First-principles data

At the r2SCAN level, a Ga vacancy near the HfO₂/GaN(0001) interface (4.2 Å into the GaN from interface 2, the N face, (000-1), of GaN against HfO2, at a site bonded to 4 N) (remark: one site in one model; a metastable level in HSE06; the defect moves or rebonds away from this site; includes a wider rearrangement of the stack; the same calculation in HSE06 missed its lab check) shows a (+3/+2) charge transition level above the VBM of GaN of 1.24 eV and a (+3/0) charge transition level above the VBM of GaN of 0.68 eV.
According to r2SCAN, substitutional lanthanum on the silicon site in the vicinity of the polar-face 4H-SiC/SiO₂ interface (0.9 Å into the 4H-SiC from interface 2, the C face, (000-1), of 4H-SiC against SiO2, at a site bonded to 4 C) (remark: one site in one model; includes a wider rearrangement of the stack) has a U_eff = E(q+1) + E(q−1) − 2E(q) at q = +1 of 1.25 eV and a U_eff = E(q+1) + E(q−1) − 2E(q) at q = 0 of 1.01 eV.
According to HSE06, the Lu_Hf-Ti_Hf associate in baddeleyite-type HfO₂ (charge 0, spin 1/2, about C1 symmetry, nucleus: O with 1 Ti at 1.82 Å, 1 Hf at 2.19 Å and 1 Lu at 2.24 Å, 2.58 Å from the atom with the most spin) has a smallest-magnitude principal value of the ¹⁷O hyperfine tensor of -0.03 MHz, an intermediate-magnitude principal value of the ¹⁷O hyperfine tensor of -0.80 MHz, a ¹⁷O principal hyperfine coupling constant (largest in magnitude) of -44.6 MHz and a core correction A_1c to the ¹⁷O Fermi-contact hyperfine coupling of 12.8 MHz.
According to rev-vdW-DF2, the band of the Si-N stretch of NH2 bonded to Si (2 modes per cell) at the reacting site after the step N-H* + HfCl4 → N-HfCl3* + HCl on dimerized Si(100)-(2×1) slab with one Si–NH₂ and one Si–H bond per dimer (all Si–NH₂ on the same side of the row) (1.2 nm² cell) (remark: the product may have lower forms) has an average interatomic distance in the bonds that stretch of 1.761 Å.
According to HSE06 ΔSCF on r2SCAN geometries, Sc on B's site in cubic BAs [F-43m] (charge 0, atom: As with 3 B at 2.10 Å and 1 Sc at 2.91 Å, 1.9 Å from the defect) (remark: such values missed their lab check; one k-point can split like atoms by about 0.3 eV) has an As 3d binding energy shift with respect to the pristine bulk of -0.90 eV.
At the PBEsol + non-self-consistent spin-orbit coupling on rescaled r2SCAN geometries level, a freestanding NW (wire axis ∥ [110], D = 0.79 nm) of Al₃Hf [I4/mmm] (D022 structure, 16 atoms per repeat, as Al12Hf4) (remark: run without spin, though it may be magnetic) shows a N(E_F) (with broadening, E_F within the gap) of 0.403 states/(eV atom).
According to r2SCAN+rVV10, the etch step (*N)2(*NH)SiF + H2O(g) → (*N)2SiF(OH)···*NH2 (H2O adding across the Si-N back bond (to *NH)) on amorphous Si3N4 with 4.3 NH2 and 4.3 NH per nm² (at the Si that starts bonded to F at 1.61, N at 1.70, N at 1.78 and N at 1.82 Å, 1.16 nm² cell) (remark: one patch of a glass that a learned potential made; one site of one small amorphous model; the surface is metastable, as it has a lower form) has a pre-reaction highest occupied energy level of the slab with respect to vacuum of -4.74 eV, a LUMO level of the slab before the etch step (E_vac = 0) of -0.89 eV, a change Δp in the outward component of the cell's electric dipole moment from the starting surface to the activated complex of 0.07 e Å and a net charge on the reacting Si atom at the transition state from Hirshfeld population analysis of 0.54 e.
At the HSE06 band edges on the r2SCAN+rVV10 line-up level, a short-circuited Au(111)/ZrO₂(001)/Au(111) capacitor with a polar Pca2_1 film (8 cation planes thick, fcc Au strained to fit the film, abrupt single-domain model, polarization counted from cubic fluorite) (remark: this method missed its lab check; an electrode reconstructed) shows a φ_Bn at the interface where P points from the electrode into the film of 3.06 eV, a Schottky barrier for electrons Φ_Bn (P toward the contact) of 3.26 eV, a p-type Schottky barrier with polarisation pointing away from the interface of 2.55 eV and a p-type SBH (polarization into the interface) of 2.35 eV.
According to RPBE, W-for-Co substitution at the fluorite CoSi₂ Σ3 (112)[11̄0] STGB (one solute atom per 1.04 nm²) (remark: not checked against measurements; the fracture surfaces are metastable; a lower, rearranged form isn't counted) has a Rice-Wang ΔW_sep per solute, most favorable free-surface site on either side of the fracture (< 0 embrittling) of -0.44 eV.
According to r2SCAN, Clᵢ in cubic ZnS has a Bader charge of the Cl atom in charge state +1 of -0.35 e and a Bader charge of the Cl atom in charge state -1 of -0.67 e.
At the ωB97M-V with measured sublimation enthalpies and rev-vdW-DF2's formation energy of the solid level, the reaction Co(tmeda)Cl2(g) + 3 Al(C2H5)3(g) → CoAl(s) + 2 AlCl(g) + 11 C2H4(g) + 2 HCN(g) + 15/2 H2(g) (tmeda: tetramethylethylenediamine) (remark: this method missed its lab check) shows a ΔH_r at 298 K of 12.72 eV.
According to LC-ωPBE-D3(BJ)/SMD//B3LYP-D4 with no outer waters, the aqueous conversion of [Ca(C2HO4)(H2O)6]⁺ (dodecahedral, singlet, ligand bound by 2 carboxyl O, protonated at carboxyl O) to [Ca(C2HO4)(H2O)5]⁺ (pentagonal bipyramidal, singlet, ligand bound by 2 carboxyl O, protonated at carboxyl O) (balanced by liquid water; ligand, in any protonation state: oxalate) (remark: not checked against measurements) has a standard free energy change ΔG° at 25 °C of -5.8 kJ mol⁻¹.
According to HSE06, O interstitial near the o-Hf₀.₅Zr₀.₅O₂(100)/a-SiO₂ interface (1.0 Å into the amorphous SiO2 from interface 2, bonded to 1 O at charge +2, bonded to 1 Hf + 1 Si at charge -2) (remark: one site in one model; a metastable level; includes a wider rearrangement of the stack; the defect moves or rebonds away from this site; its depth differs with its charge; this method missed its lab check) has a thermodynamic transition level (+2/+1) with respect to the valence band maximum of orthorhombic Hf₀.₅Zr₀.₅O₂ of 2.50 eV, a (+2/+1) defect level below E_C of o-Hf₀.₅Zr₀.₅O₂ of 3.06 eV, an E_t − E_v (+2/+1), a-SiO₂ of 2.98 eV, an E_CBM(a-SiO₂) − ε(+2/+1) of 4.49 eV, a thermodynamic transition level (0/-1) with respect to the valence band maximum of orthorhombic Hf₀.₅Zr₀.₅O₂ of 2.61 eV and a (0/-1) defect level below E_C of o-Hf₀.₅Zr₀.₅O₂ of 2.95 eV.
According to DD-PBE0 on HSE06 geometries, C on N's site next to interstitial H in h-BN [P63/mmc] (at the measured lattice, charge -1, spin 1/2, about C3v symmetry, nucleus: B with 2 N at 1.45 Å and 1 C at 1.51 Å, 2.16 Å from the atom with the most spin, mean of 3 alike) (remark: this charge is never the stable one) has an isotropic ¹¹B hyperfine coupling constant of 5.14 MHz, a ¹¹B anisotropic hyperfine constant b (A∥ = a + 2b) of 5.11 MHz, a boron-11 quadrupole coupling constant (QCC) of 3.99 MHz and an atomic spin population (Voronoi partitioning) of 0.070 electrons.
At the r2SCAN level, an O atom (bonded to 3 Ga; 2.87 Å from the defect) at an O vacancy holding one H (charge +1; as H on metal; the missing O was bonded to 3 Ga; nearest metals Ga at 1.9 Å, Ga at 2.0 Å, Ga at 2.1 Å, Ga at 3.0 Å and Ga at 3.5 Å) in a-GaZnO (Ga:Zn = 5:1) (remark: such values missed their lab check; a learned potential made the glass) shows an electric quadrupole coupling constant C_Q of the O-17 nucleus of 4.16 MHz and an electric-field-gradient (EFG) asymmetry η of 0.32.
According to RPBE//r2SCAN+rVV10, the reaction MeOH → OMe* + H* (dissociative adsorption) on pristine InAs(110) surface (1.57 nm² cell) (remark: r2SCAN+rVV10 missed its lab check on barriers) has an E_a (relative to the adsorbed state) of 1.45 eV, a transition-state energy relative to the separated reactants of 1.13 eV and a reverse barrier of 0.38 eV.
According to r2SCAN, an In atom (neighbours O at 2.09, 2.16, 2.16, 2.31 and 2.57 Å; nearest metal Ga at 3.18 Å; 2.05 Å from the defect) with the most spin in its sphere at an O vacancy with one H 3.6 Å away (charge 0; as H on metal; the missing O was bonded to 1 In, 1 Ga and 2 Zn; the metals nearest to the vacant site are In at 2.0 Å, In at 2.0 Å, Zn at 2.1 Å, Ga at 2.6 Å and Zn at 3.3 Å) in amorphous In-Ga-Zn oxide (In:Ga:Zn = 1:1:2) (remark: a learned potential made the glass; it may ionize in a larger cell; this form is never the stable one in HSE06) has a s-like net spin within the atom's PAW radius of 0.064 electrons, a n_p↑ − n_p↓ within the atomic PAW sphere of 0.038 electrons and a l = 2 spin population in the atom's PAW augmentation sphere of 0.009 electrons.
At the HISS level, the C_O-P_Si associate in α-quartz SiO₂ [P3₂21] (net spin 1 μB at charge 0 and 0 μB at charge -1) (remark: such values missed their lab check) shows a vertical emission energy for recombination of a conduction band electron with the defect in charge state 0 of 1.78 eV, a vertical absorption energy for exciting an electron from the defect at charge -1 to the conduction band of 4.34 eV, a vertical optical emission energy, defect to valence band, charge -1 before capture of 4.64 eV and a vertical photoionisation energy for hole release from charge state 0 of 7.20 eV.
At the harmonic transition-state theory on rev-vdW-DF2 level, the dissociation of SiHBr₂* into SiHBr* and Br* on Si-terminated hexagonal MoSi₂(101̄1) (remark: this method missed its lab check on barriers; the surface itself rearranges; a bond is so stretched that an adsorbate may be little more than its pieces; the path may not begin at the reactant's pose) shows a 200 °C forward rate constant, log10(k/s⁻¹) of 10.4, a 300 °C forward rate constant, log10(k/s⁻¹) of 10.8 and a 400 °C forward rate constant, log10(k/s⁻¹) of 11.1.
At the binary-encounter-Bethe (BEB) theory on G0W0 levels//ωB97X-D3(BJ) level, gaseous GeF4(py) (name: tetrafluoro(pyridine)germanium) (remark: this method missed its lab check) shows a maximum total electron-impact ionization cross section of 19.2 Å².
At the HSE06 on r2SCAN geometries level, an O atom (bonded to 2 In and 2 Zn; 3.50 Å from the defect) at an O vacancy with one H 4.6 Å away (charge +1; as H on metal; the missing O was bonded to 1 In and 3 Zn; the metals nearest to the vacant site are Zn at 1.9 Å, Zn at 2.3 Å, In at 2.6 Å, Zn at 2.9 Å and Ga at 3.2 Å) in InGaZnO₄ quenched into the amorphous state at 270 K ps⁻¹ (remark: such values missed their lab check; a learned potential made the glass; includes a lasting rearrangement of the glass) shows an electric quadrupole coupling constant C_Q of the O-17 nucleus of 5.10 MHz.
According to ωB97M-V/SMD//B3LYP-D4, NH₃-assisted hydrolysis of the Ge–Ge bond in the germanium cluster model GeH(GeH₃)₂-GeH₃ in aqueous solution (3 further explicit waters, etchant at 1 mol/L, direct path with no adduct) (remark: this method missed its lab check; no saddle was found, so a constrained structure stands in for it) has an electronic energy of the first transition state relative to the separated reactants (Ge-O forms and Ge-Ge breaks) of 75.6 kJ/mol.
At the DD-r2SCAN level, the Ca_Ga-V_Ga associate in beta-Ga₂O₃ (on the Ga site with 4 O neighbours at a mean 1.84 Å and the Ga site with 4 O neighbours at a mean 1.84 Å, net spin 4 μB at charge +2 and 3 μB at charge +1, in a metastable form at charge +1) (remark: it has rearranged away from the named sites; one charge is never the lowest (negative U); the same atoms are lower as another defect; the spin is unsure; such barriers missed their lab check, and real ones can be far lower) shows an E_b (Marcus), electron capture, q = +2 of 1.16 eV.
At the B3LYP-D4/C-PCM level, the second reaction intermediate (IM2) in the aqueous-phase Zr–O scission of the ZrO₂ model cluster Zr(OH)₃-OZr(OH)₃ by H₂SO₄ (3 further explicit waters, etchant at 1 mol/L, its parts already together, a path on which the metal first binds the new group; at this point: with the bond whole and a new group other than water on the metal) shows a Zr–O distance to the leaving group of 2.153 Å.